Calculated properties

[rev-vdW-DF2] TiWAl6 (C2/m): mean density of states in a window of roughly ±0.2 eV centred on EF = 0.233 states/eV per atom
[rSCAN] Nb2N (I4_1/amd): mean density of states in a window of roughly ±0.2 eV centred on EF = 0.456 states/eV per atom
[r2SCAN+D3(BJ)] InGa2NAs2 (Imm2): mean density of states in a window of roughly ±0.2 eV centred on EF = 0.045 states/eV per atom
[DFT (r2SCAN)] CaAuAs (P-6m2), under uniaxial strain of -1.2% in the [1-100] direction: mean density of states in a window of roughly ±0.2 eV centred on EF = 0.235 states/eV per atom, average band velocity magnitude at EF = 4.395 10⁵ m/s, total energy per atom referenced to zero strain = 0.965 meV atom⁻¹, uniaxial tensile stress (negative in compression) = -1.169 GPa
[DFT-LDA] Ba2Pd6SiAs (R-3m): mean density of states in a window of roughly ±0.2 eV centred on EF = 0.412 states/eV per atom
[r2SCAN+rVV10] Zr2Ir (I4/mcm): mean density of states in a window of roughly ±0.2 eV centred on EF = 0.976 states/eV per atom
[SCAN+rVV10] TiNbAs (P4/nmm): mean density of states in a window of roughly ±0.2 eV centred on EF = 0.614 states/eV per atom
[WC] Mn3Fe2Co2 (Fmmm), 6 GPa (remark: doubtful: the result may owe much to the strain of another method's geometry): mean density of states in a window of roughly ±0.2 eV centred on EF = 1.496 states/eV per atom, spin polarisation near the Fermi level = 19.37 %, largest on-site spin moment = 2.397 μ_B
[DFT (r2SCAN)] HfWSe4 (P2/m), +1.5% equibiaxial strain in (001): mean density of states in a window of roughly ±0.2 eV centred on EF = 0.564 states/eV per atom
[vdW-DF2] La3BiSe2 (P-3m1): mean density of states in a window of roughly ±0.2 eV centred on EF = 0.679 states/eV per atom
[DFT (r2SCAN)] Pb4HgSe5 (I4/mmm): mean density of states in a window of roughly ±0.2 eV centred on EF = 0.058 states/eV per atom
[mBEEF] In2Al2NAs3 (Pmm2), under uniaxial strain of +2% in the [001] direction: mean density of states in a window of roughly ±0.2 eV centred on EF = 0.022 states/eV per atom
[WC] NiPdSe2 (Pnnm): mean density of states in a window of roughly ±0.2 eV centred on EF = 0.556 states/eV per atom
[DFT (r2SCAN)] GdCuAl4Ge2 (R-3m): mean density of states in a window of roughly ±0.2 eV centred on EF = 0.161 states/eV per atom, spin polarisation near the Fermi level = 6.55 %, largest on-site spin moment = 7.111 μ_B
[DFT (r2SCAN)] UCuSn (P63/mmc), +1% biaxial strain in the (0001) plane: mean density of states in a window of roughly ±0.2 eV centred on EF = 0.822 states/eV per atom, spin polarisation near the Fermi level = 34.16 %, largest on-site spin moment = 2.508 μ_B, total energy per atom referenced to zero strain = 1.914 meV atom⁻¹, direction-averaged in-plane stress σip (positive for tension) = 1.671 GPa
[DFT (PBEsol)] ZnCu4In (F-43m), in the unit cell of MgCu4In: mean density of states in a window of roughly ±0.2 eV centred on EF = 0.422 states/eV per atom